With DFT-HSE06, we obtain for Rb3NiH5 (P4/mbm, No. 127) a calculated VBM–CBM gap of 3.68 eV.

With DFT-HSE06, we obtain for Tl2HgUBr8 (P2/m, No. 10) a calculated VBM–CBM gap of 2.76 eV.

Calculations on C30H40S8 (P-1, No. 2) with DFT-HSE06 yield a calculated VBM–CBM gap of 2.30 eV.

With DFT-HSE06, we obtain for RbK2YCl6 (R3, No. 146) a calculated VBM–CBM gap of 6.79 eV.

With DFT-r2SCAN, we obtain for CoGaSn (F-43m, No. 216) a calculated VBM–CBM gap of 0.00 eV.

With DFT-HSE06, we obtain for K2MnH9 (P-62m, No. 189) a calculated VBM–CBM gap of 5.35 eV.

Calculations on Rb4TlLa3S8 (R-3m, No. 166) with DFT-HSE06 yield a calculated VBM–CBM gap of 1.16 eV.

With DFT-HSE06, we obtain for Tl2HgZnCl6 (C2/m, No. 12) a calculated VBM–CBM gap of 2.87 eV.

With DFT-HSE06, we obtain for YAlO3 (Imma) a calculated VBM–CBM gap of 6.02 eV.

Calculations on KGdCuS3 (Cmcm) with DFT-HSE06 yield a calculated VBM–CBM gap of 0.49 eV.

Calculations on PdAg4Au4 (I4/mmm, No. 139) with DFT-HSE06 yield a calculated VBM–CBM gap of 0.00 eV.

Calculations on RaPtPoO6 (P312) with DFT-HSE06 yield a calculated VBM–CBM gap of 2.28 eV.

Calculations on SmCuPb (P63mc, No. 186) with DFT-HSE06 (remark: 4f levels left out) yield a calculated VBM–CBM gap of 0.00 eV.

With DFT-r2SCAN, we obtain for Zr8In2C3N3 (P-3m1, No. 164) a calculated VBM–CBM gap of 0.00 eV.

Calculations on Ba2NiP3 (P21/c, No. 14) with DFT-r2SCAN yield a calculated VBM–CBM gap of 0.00 eV.

With DFT-HSE06, we obtain for Tl3AsSe4 (Pnma, No. 62) a calculated VBM–CBM gap of 1.33 eV.